DFT results

hexagonal 2H-MoSe₂ (P63/mmc) with Se sites 1% occupied by P (3.2×10²⁰ dopants/cm³), bulk layered material, ordered neutral dopants, lattice constants fixed at pristine r2SCAN+rVV10 values, SOC neglected / TASK on r²SCAN+rVV10 geometries (remark: not checked against measurements) / ΔEV on doping (host-core aligned): 0.069 eV / Bloch character retained by the valence band edge: 90 % / phosphorus character of the valence band edge: 3.6 % / EC(doped) − EC(undoped) with the host cores aligned: 0.014 eV / remaining spectral weight at the bottom of the conduction band: 99 % / P share of the CB edge: 0.1 %
Ti-doped 4H-SiC (P6₃mc, 1.56% of C sites substituted, 7.6×10²⁰ cm⁻³), dopants: neutral and periodic, site: quasi-cubic, neighbors: 4 Si, lattice: undoped r2SCAN, site symmetry: m, SOC: off / TASK on r²SCAN geometries (remark: not checked against measurements) / ΔEV on doping (host-core aligned): -0.086 eV / Bloch character retained by the valence band edge: 87 % / titanium character of the valence band edge: 1.3 % / EC(doped) − EC(undoped) with the host cores aligned: 0.066 eV / remaining spectral weight at the bottom of the conduction band: 71 % / Ti share of the CB edge: 17 %
InAlP₂:Ge (P-4m2, [Ge] = 6.8×10²⁰ cm⁻³, 6.25% of Al sites), non-SOC calculation, ordered alloy host at its undoped r2SCAN lattice constants, periodic neutral impurity array / TASK on r²SCAN geometries (remark: not checked against measurements) / ΔEV on doping (host-core aligned): -0.012 eV / Bloch character retained by the valence band edge: 100 % / germanium character of the valence band edge: 0.4 % / valence band edge spin splitting (minority minus majority): 0.022 eV / EC(doped) − EC(undoped) with the host cores aligned: -0.021 eV / remaining spectral weight at the bottom of the conduction band: 99 %
orthorhombic Pmc2₁ MgZnO₂ with Si at 2.6×10²¹ cm⁻³ on 12.5% of Zn sites, ordered alloy, periodic neutral dopants, undoped r2SCAN lattice, site symmetry m, no SOC / r2SCAN (remark: not checked against measurements; the host is distorted throughout the cell) / ΔEV on doping (host-core aligned): -0.129 eV / Bloch character retained by the valence band edge: 56 % / silicon character of the valence band edge: 0.1 %
P6_3mc ZnO with a substitutional La_Zn concentration of 5.9×10²⁰ cm⁻³ (1.39% of Zn sites), periodically repeated neutral dopants, lattice constants fixed at the undoped r2SCAN values, no SOC / TASK on r²SCAN geometries (remark: not checked against measurements) / ΔEV on doping (host-core aligned): -0.004 eV / Bloch character retained by the valence band edge: 95 % / lanthanum character of the valence band edge: 0.0 % / EC(doped) − EC(undoped) with the host cores aligned: 0.006 eV / remaining spectral weight at the bottom of the conduction band: 97 % / La share of the CB edge: 0.6 %
1.4×10²¹ cm⁻³ Cd-doped GaAlAs₂ (P-4m2 host, Al-site dopant fraction 12.5%), non-SOC calculation, ordered alloy host at its undoped r2SCAN lattice constants, periodic neutral impurity array / r2SCAN (remark: not checked against measurements) / ΔEV on doping (host-core aligned): 0.193 eV / Bloch character retained by the valence band edge: 87 % / cadmium character of the valence band edge: 5.2 % / EC(doped) − EC(undoped) with the host cores aligned: 0.072 eV / remaining spectral weight at the bottom of the conduction band: 97 % / Cd share of the CB edge: 0.5 %
bulk ZnTe (F-43m) in which 3.12% of the zinc sites are occupied by gallium (impurity density 5.6×10²⁰ cm⁻³), periodic dopant array, charge state q = 0, cell fixed to the undoped r2SCAN+rVV10 lattice, no SOC / TASK on r²SCAN geometries (remark: not checked against measurements) / ΔEV on doping (host-core aligned): -0.015 eV / Bloch character retained by the valence band edge: 100 % / gallium character of the valence band edge: 0.2 % / valence band edge spin splitting (minority minus majority): 0.013 eV
ZnO (hexagonal, P63mc) with 2.78% Re occupancy on the Zn site (1.2×10²¹ cm⁻³), dopants neutral and periodically arranged, cell fixed at undoped r2SCAN, Wyckoff site symmetry 1, no SOC / TASK on r²SCAN geometries (remark: not checked against measurements; another form is close in energy, and other methods may prefer it) / ΔEV on doping (host-core aligned): -0.055 eV / Bloch character retained by the valence band edge: 81 % / rhenium character of the valence band edge: 0.9 % / valence band edge spin splitting (minority minus majority): 0.022 eV
Si₃Ge:Be (P-4m2, [Be] = 7.5×10²⁰ cm⁻³, 6.25% of Ge sites), non-SOC calculation, ordered alloy host at its undoped r2SCAN lattice constants, periodic neutral impurity array / r2SCAN (remark: not checked against measurements) / ΔEV on doping (host-core aligned): 0.181 eV / Bloch character retained by the valence band edge: 95 % / beryllium character of the valence band edge: 3.7 % / EC(doped) − EC(undoped) with the host cores aligned: 0.118 eV / remaining spectral weight at the bottom of the conduction band: 94 % / Be share of the CB edge: 0.7 %
InP (F-43m) with a substitutional nitrogen concentration of 1.2×10²¹ cm⁻³ (6.25% of the phosphorus sublattice), periodic dopant array, charge state q = 0, cell fixed to the undoped r2SCAN+rVV10 lattice, no SOC / HSE06 on r²SCAN geometries (remark: not checked against measurements) / ΔEV on doping (host-core aligned): -0.055 eV / Bloch character retained by the valence band edge: 93 % / nitrogen character of the valence band edge: 2.8 % / EC(doped) − EC(undoped) with the host cores aligned: -0.579 eV / remaining spectral weight at the bottom of the conduction band: 80 % / N share of the CB edge: 5.5 %
P6_3mc AlN with a substitutional C_Al concentration of 6.7×10²⁰ cm⁻³ (1.39% of Al sites), neutral dopant superlattice, lattice fixed at the undoped r2SCAN value, Cs site, without SOC / TASK on r²SCAN geometries (remark: not checked against measurements; another form is close in energy, and other methods may prefer it) / ΔEV on doping (host-core aligned): 0.040 eV / Bloch character retained by the valence band edge: 82 % / carbon character of the valence band edge: 0.0 % / valence band edge spin splitting (minority minus majority): 0.004 eV / EC(doped) − EC(undoped) with the host cores aligned: -0.152 eV / remaining spectral weight at the bottom of the conduction band: 66 %
InN (hexagonal, P63mc) with 6.25% Ge occupancy on the In site (2.0×10²¹ cm⁻³), periodically repeated neutral dopants, lattice constants fixed at the undoped r2SCAN values, no SOC / TASK on r²SCAN geometries (remark: not checked against measurements) / ΔEV on doping (host-core aligned): -0.044 eV / Bloch character retained by the valence band edge: 84 % / germanium character of the valence band edge: 0.2 % / EC(doped) − EC(undoped) with the host cores aligned: -0.268 eV / remaining spectral weight at the bottom of the conduction band: 94 % / Ge share of the CB edge: 5.1 %
Te-substituted SnO₂ (P42/mnm, Sn-site dopant fraction x = 4.17%, N_Te = 1.1×10²¹ cm⁻³), periodically repeated neutral dopants, lattice constants fixed at the undoped r2SCAN values, no SOC / TASK on r²SCAN geometries (remark: not checked against measurements) / ΔEV on doping (host-core aligned): -0.018 eV / Bloch character retained by the valence band edge: 100 % / tellurium character of the valence band edge: 0.0 %
2H-MoS₂ (space group P63/mmc) doped with 2.3×10²¹ cm⁻³ antimony occupying 6.25% of the sulfur sites, bulk layered material, ordered neutral dopants, lattice constants fixed at pristine r2SCAN+rVV10 values, SOC neglected / HSE06 on r²SCAN+rVV10 geometries (remark: not checked against measurements; its carriers just fill a band of the ordered array, and might be free in a random alloy) / ΔEV on doping (host-core aligned): 0.245 eV / Bloch character retained by the valence band edge: 92 % / antimony character of the valence band edge: 5.0 % / EC(doped) − EC(undoped) with the host cores aligned: -0.002 eV / remaining spectral weight at the bottom of the conduction band: 91 % / Sb share of the CB edge: 4.0 %
lanthanum-doped β-Ga₂O₃ (C2/m) at a doping level of 6.3×10²⁰ cm⁻³ (1.67% of the gallium sites), dopants: neutral and periodic, site neighbors: 6 O, lattice: undoped r2SCAN, SOC: off / LAK on r²SCAN geometries (remark: not checked against measurements) / ΔEV on doping (host-core aligned): 0.001 eV / Bloch character retained by the valence band edge: 94 % / lanthanum character of the valence band edge: 0.3 % / EC(doped) − EC(undoped) with the host cores aligned: 0.074 eV / remaining spectral weight at the bottom of the conduction band: 96 % / La share of the CB edge: 0.2 %
La-doped cubic SrTiO₃ (Pm-3m) with 6.25% of the Sr sites substituted (1.0×10²¹ cm⁻³), periodically repeated neutral dopants, lattice constants fixed at the undoped r2SCAN values, no SOC / TASK on r²SCAN geometries (remark: not checked against measurements; forms that distort the whole host were lower) / ΔEV on doping (host-core aligned): -0.062 eV / Bloch character retained by the valence band edge: 99 % / lanthanum character of the valence band edge: 0.2 % / EC(doped) − EC(undoped) with the host cores aligned: 0.068 eV / remaining spectral weight at the bottom of the conduction band: 100 % / La share of the CB edge: 0.2 %
hexagonal 2H-WS₂ (P63/mmc) with S sites 2.08% occupied by Cl (7.7×10²⁰ dopants/cm³), bulk van der Waals crystal, ordered neutral dopants, lattice fixed at undoped-host r2SCAN+rVV10 values, 3m site, without spin-orbit coupling / LAK on r²SCAN+rVV10 geometries (remark: not checked against measurements; another form is close in energy, and other methods may prefer it; its carriers are neither clearly free nor bound) / ΔEV on doping (host-core aligned): -0.032 eV / Bloch character retained by the valence band edge: 99 % / chlorine character of the valence band edge: 0.2 % / valence band edge spin splitting (minority minus majority): 0.031 eV / EC(doped) − EC(undoped) with the host cores aligned: -0.074 eV / remaining spectral weight at the bottom of the conduction band: 88 %
c-Si (Fd-3m) at a substitutional O doping level of 7.7×10²⁰ cm⁻³ (atomic fraction 1.56%), periodically repeated neutral impurities of C2v symmetry, r2SCAN lattice of the pure host, spin-orbit coupling not included / TASK on r²SCAN geometries (remark: not checked against measurements) / ΔEV on doping (host-core aligned): -0.096 eV / Bloch character retained by the valence band edge: 81 % / oxygen character of the valence band edge: 1.2 % / EC(doped) − EC(undoped) with the host cores aligned: 0.018 eV / remaining spectral weight at the bottom of the conduction band: 81 % / O share of the CB edge: 1.1 %
hexagonal SiC (4H, P6₃mc) with 1.3×10²¹ Pb atoms/cm³ occupying 2.78% of the C positions, periodic supercell, dopant charge state q = 0, h site next to 4 Si, undoped r2SCAN cell parameters, site point group 3m, SOC not included / TASK on r²SCAN geometries (remark: not checked against measurements; another form is close in energy, and other methods may prefer it) / ΔEV on doping (host-core aligned): -0.215 eV / Bloch character retained by the valence band edge: 78 % / lead character of the valence band edge: 1.2 % / EC(doped) − EC(undoped) with the host cores aligned: -0.087 eV / remaining spectral weight at the bottom of the conduction band: 89 % / Pb share of the CB edge: 5.9 %
InSb (F-43m) with Ge on 1.56% of the In sites (2.3×10²⁰ cm⁻³), periodic array of neutral dopants, at the undoped r2SCAN+rVV10 lattice, no spin-orbit coupling / TASK on r²SCAN geometries (remark: not checked against measurements; its carriers are neither clearly free nor bound) / ΔEV on doping (host-core aligned): -0.016 eV / Bloch character retained by the valence band edge: 99 % / germanium character of the valence band edge: 0.1 %
bulk SiGe (F-43m) in which 3.12% of the germanium sites are occupied by sulfur (impurity density 7.3×10²⁰ cm⁻³), ordered alloy at its undoped r2SCAN lattice constants, regularly spaced neutral dopants with local -43m symmetry, without spin-orbit effects / HSE06 on r²SCAN geometries (remark: not checked against measurements; another form is close in energy, and other methods may prefer it; its carriers are neither clearly free nor bound) / ΔEV on doping (host-core aligned): -0.099 eV / Bloch character retained by the valence band edge: 96 % / sulfur character of the valence band edge: 1.4 %
hexagonal 2H-WSe₂ (P63/mmc) with Se sites 1% occupied by Te (3.2×10²⁰ dopants/cm³), bulk layered material, ordered neutral dopants, lattice constants fixed at pristine r2SCAN+rVV10 values, SOC neglected / TASK on r²SCAN+rVV10 geometries (remark: not checked against measurements) / ΔEV on doping (host-core aligned): 0.001 eV / Bloch character retained by the valence band edge: 100 % / tellurium character of the valence band edge: 0.3 % / EC(doped) − EC(undoped) with the host cores aligned: -0.009 eV / remaining spectral weight at the bottom of the conduction band: 99 % / Te share of the CB edge: 0.5 %
Se-doped In₂O₃ (Ia-3, 9.5×10²⁰ cm⁻³, 2.08% of O sites substituted), periodically repeated neutral dopants, lattice constants fixed at the undoped r2SCAN values, no SOC / TASK on r²SCAN geometries (remark: not checked against measurements) / ΔEV on doping (host-core aligned): -0.021 eV / Bloch character retained by the valence band edge: 91 % / selenium character of the valence band edge: 0.7 % / EC(doped) − EC(undoped) with the host cores aligned: 0.068 eV / remaining spectral weight at the bottom of the conduction band: 97 % / Se share of the CB edge: 1.3 %
Si₃Ge:Sb (P-4m2, [Sb] = 1.9×10²⁰ cm⁻³, 1.56% of Ge sites), non-SOC calculation, ordered alloy host at its undoped r2SCAN lattice constants, periodic neutral impurity array / r2SCAN (remark: not checked against measurements) / ΔEV on doping (host-core aligned): -0.010 eV / Bloch character retained by the valence band edge: 99 % / antimony character of the valence band edge: 0.5 % / EC(doped) − EC(undoped) with the host cores aligned: -0.038 eV / remaining spectral weight at the bottom of the conduction band: 99 % / Sb share of the CB edge: 2.0 %
hexagonal 2H-MoSe₂ (P63/mmc) with Se sites 2.08% occupied by Cl (6.7×10²⁰ dopants/cm³), bulk van der Waals crystal, ordered neutral dopants, lattice fixed at undoped-host r2SCAN+rVV10 values, 3m site, without spin-orbit coupling / HSE06 on r²SCAN+rVV10 geometries (remark: not checked against measurements; another form is close in energy, and other methods may prefer it) / ΔEV on doping (host-core aligned): -0.030 eV / Bloch character retained by the valence band edge: 99 % / chlorine character of the valence band edge: 0.2 %
F-doped cubic SrTiO₃ (Pm-3m) with 2.08% of the O sites substituted (1.0×10²¹ cm⁻³), periodically repeated neutral dopants, lattice constants fixed at the undoped r2SCAN values, no SOC / LAK on r²SCAN geometries (remark: not checked against measurements; forms that distort the whole host were lower) / ΔEV on doping (host-core aligned): -0.059 eV / Bloch character retained by the valence band edge: 98 % / fluorine character of the valence band edge: 0.1 % / EC(doped) − EC(undoped) with the host cores aligned: 0.076 eV / remaining spectral weight at the bottom of the conduction band: 99 % / F share of the CB edge: 0.0 %
3C-SiC (space group F-43m) doped with 3.0×10²¹ cm⁻³ V occupying 6.25% of the Si sites, neutral dopants in a periodic supercell, lattice constants fixed at the undoped r2SCAN values, -42m site symmetry, without SOC / LAK on r²SCAN geometries (remark: not checked against measurements; another form is close in energy, and other methods may prefer it) / ΔEV on doping (host-core aligned): -0.227 eV / Bloch character retained by the valence band edge: 88 % / vanadium character of the valence band edge: 4.7 % / valence band edge spin splitting (minority minus majority): 0.013 eV / EC(doped) − EC(undoped) with the host cores aligned: -0.046 eV / remaining spectral weight at the bottom of the conduction band: 81 %
As-substituted β-Ga₂O₃ (C2/m, As on Ga sites, As/(As+Ga) = 4.17 at.%, 1.6×10²¹ cm⁻³), neutral dopant in a periodic supercell, site coordinated by 6 O, undoped r2SCAN lattice parameters, Cs site symmetry, without SOC / TASK on r²SCAN geometries (remark: not checked against measurements; another form is close in energy, and other methods may prefer it) / ΔEV on doping (host-core aligned): -0.036 eV / Bloch character retained by the valence band edge: 93 % / arsenic character of the valence band edge: 0.1 %
Nb-doped cubic SrTiO₃ (Pm-3m) with 6.25% of the Ti sites substituted (1.0×10²¹ cm⁻³), periodically repeated neutral dopants, lattice constants fixed at the undoped r2SCAN values, no SOC / TASK on r²SCAN geometries (remark: not checked against measurements; forms that distort the whole host were lower) / ΔEV on doping (host-core aligned): -0.076 eV / Bloch character retained by the valence band edge: 99 % / niobium character of the valence band edge: 0.0 % / EC(doped) − EC(undoped) with the host cores aligned: 0.031 eV / remaining spectral weight at the bottom of the conduction band: 97 % / Nb share of the CB edge: 6.5 %
ZnO (P63mc) with Ti on 1.39% of the Zn sites (5.9×10²⁰ cm⁻³), periodic array of neutral dopants, at the undoped r2SCAN lattice, no spin-orbit coupling / LAK on r²SCAN geometries (remark: not checked against measurements) / ΔEV on doping (host-core aligned): -0.012 eV / Bloch character retained by the valence band edge: 92 % / titanium character of the valence band edge: 0.1 % / EC(doped) − EC(undoped) with the host cores aligned: -0.014 eV / remaining spectral weight at the bottom of the conduction band: 99 % / Ti share of the CB edge: 0.5 %
MgZnO₂:Sn (Pmc2₁, No. 26) with Sn substituting for 3.12% of the Mg (6.6×10²⁰ cm⁻³), non-SOC calculation, ordered alloy host at its undoped r2SCAN lattice constants, periodic neutral impurity array / TASK on r²SCAN geometries (remark: not checked against measurements) / ΔEV on doping (host-core aligned): -0.003 eV / Bloch character retained by the valence band edge: 95 % / tin character of the valence band edge: 0.0 % / EC(doped) − EC(undoped) with the host cores aligned: 0.198 eV / remaining spectral weight at the bottom of the conduction band: 86 % / Sn share of the CB edge: 4.4 %
InSb (F-43m) with Al on 3.12% of the In sites (4.5×10²⁰ cm⁻³), periodic array of neutral dopants, at the undoped r2SCAN+rVV10 lattice, no spin-orbit coupling / LAK on r²SCAN geometries (remark: not checked against measurements) / ΔEV on doping (host-core aligned): -0.016 eV / Bloch character retained by the valence band edge: 99 % / aluminum character of the valence band edge: 0.2 % / EC(doped) − EC(undoped) with the host cores aligned: 0.004 eV / remaining spectral weight at the bottom of the conduction band: 100 % / Al share of the CB edge: 1.1 %